gas-phase dissociative ionization e⁻ + SiH2(NHMe2) → SiH(NHMe2) + H⁺ + 2 e⁻ by ωB97M-V//ωB97X-D3(BJ) (remark: not checked against measurements) -> thermochemical threshold Eth(0 K) 16.84 eV
the gas-phase dissociative ionization e⁻ + MoH2Cl4 → MoHCl4 + H⁺ + 2 e⁻ by B2GP-PLYP-D3(BJ)//ωB97X-D3(BJ) (remark: not checked against measurements; the neutral has a lower form) -> thermochemical threshold Eth(0 K) 15.11 eV